binary-encounter-Bethe (BEB) theory on Hartree-Fock orbitals with an ωB97M-V threshold predicts that gaseous GaO (name: gallium monoxide) (remark: this method missed its lab check) has a maximum total electron ionization cross section σ_max of 4.73 Å². binary-encounter-Bethe (BEB) theory on G0W0 levels//ωB97X-D3(BJ) predicts that gaseous GaMe(AsH3) (name: (arsine)(methyl)gallium) (remark: this method missed its lab check) has a maximum total electron ionization cross section σ_max of 12.8 Å². binary-encounter-Bethe (BEB) theory on G0W0 levels//ωB97X-D3(BJ) gives gaseous SiH(OEt)3 (name: triethoxysilane) (remark: this method missed its lab check) a maximum total electron ionization cross section σ_max of 25.7 Å². binary-encounter-Bethe (BEB) theory on G0W0 levels//ωB97X-D3(BJ) gives gaseous GaH (name: gallium monohydride) (remark: this method missed its lab check) a maximum total electron ionization cross section σ_max of 4.40 Å². binary-encounter-Bethe (BEB) theory on Hartree-Fock orbitals with an ωB97M-V threshold predicts that gaseous AlMe(OH)2 (name: dihydroxo(methyl)aluminium) (remark: this method missed its lab check) has a maximum total electron ionization cross section σ_max of 8.91 Å². binary-encounter-Bethe (BEB) theory on G0W0 levels//ωB97X-D3(BJ) gives gaseous WF(NH2) (name: amidofluorotungsten) (remark: not checked against measurements; a ground state's spin is unsure) a maximum total electron ionization cross section σ_max of 10.2 Å² and an E(σ_max) for electron-impact ionization of 72 eV. binary-encounter-Bethe (BEB) theory on G0W0 levels//ωB97X-D3(BJ) gives gaseous NiF(dmamp) (name: (1-dimethylamino-2-methyl-2-propoxo)fluoronickel) (remark: not checked against measurements) a maximum total electron ionization cross section σ_max of 24.6 Å² and an E(σ_max) for electron-impact ionization of 90 eV. binary-encounter-Bethe (BEB) theory on G0W0 levels//ωB97X-D3(BJ) predicts that gaseous RhCp(py) (name: (cyclopentadienyl)(pyridine)rhodium) (remark: not checked against measurements) has a maximum total electron ionization cross section σ_max of 33.3 Å² and an E(σ_max) for electron-impact ionization of 73 eV. binary-encounter-Bethe (BEB) theory on G0W0 levels//ωB97X-D3(BJ) predicts that gaseous WCl5(NHMe2) (name: pentachloro(dimethylamine)tungsten) (remark: not checked against measurements) has a maximum total electron ionization cross section σ_max of 31.4 Å² and an E(σ_max) for electron-impact ionization of 70 eV. binary-encounter-Bethe (BEB) theory on Hartree-Fock orbitals with an ωB97M-V threshold gives gaseous SiF3(O2CH) (name: trifluoro(formato)silane) (remark: this method missed its lab check) a maximum total electron ionization cross section σ_max of 8.74 Å². binary-encounter-Bethe (BEB) theory on G0W0 levels//ωB97X-D3(BJ) gives gaseous Ru(CO)4(OH2) (name: aquatetracarbonylruthenium) (remark: not checked against measurements) a maximum total electron ionization cross section σ_max of 21.0 Å² and an E(σ_max) for electron-impact ionization of 87 eV. binary-encounter-Bethe (BEB) theory on G0W0 levels//ωB97X-D3(BJ) predicts that gaseous ScCl (name: scandium monochloride) (remark: not checked against measurements; a ground state's spin is unsure; spin-contaminated) has a maximum total electron ionization cross section σ_max of 8.80 Å² and an E(σ_max) for electron-impact ionization of 59 eV. binary-encounter-Bethe (BEB) theory on G0W0 levels//ωB97X-D3(BJ) predicts that gaseous TeCl(OSiMe3) (name: chloro(trimethylsiloxo)tellurium) (remark: this method missed its lab check) has a maximum total electron ionization cross section σ_max of 23.1 Å². binary-encounter-Bethe (BEB) theory on G0W0 levels//ωB97X-D3(BJ) predicts that gaseous ZnMe2(NH3) (name: amminedimethylzinc) (remark: this method missed its lab check) has a maximum total electron ionization cross section σ_max of 13.4 Å². binary-encounter-Bethe (BEB) theory on G0W0 levels//ωB97X-D3(BJ) predicts that gaseous ZrPhCl3 (name: trichloro(phenyl)zirconium) (remark: not checked against measurements) has a maximum total electron ionization cross section σ_max of 28.3 Å² and an E(σ_max) for electron-impact ionization of 70 eV. binary-encounter-Bethe (BEB) theory on G0W0 levels//ωB97X-D3(BJ) predicts that gaseous (CH2SiH2)2 (name: 1,3-disilacyclobutane) (remark: this method missed its lab check) has a maximum total electron ionization cross section σ_max of 14.2 Å².